Q: What does transition-state theory on r2SCAN+rVV10 give for tetrakis(dimethylamido)titanium adsorbed on a full inhibitor layer of acetic acid (bound by AcOH + OH* → C2H3O2* + H2O; 3.4 per nm²), less one molecule per cell, on amorphous SiO2 surface with an OH density of 4.1 nm⁻² (surface cell area 1.45 nm², p = 10 Pa) (remark: not checked against measurements; one patch of a glass that a learned potential made; the slab has a lower form; with estimated vibrations)?
A: The log₁₀ of the equilibrium fractional surface coverage of the undissociated molecule at 250 °C, reactions excluded is -7.9.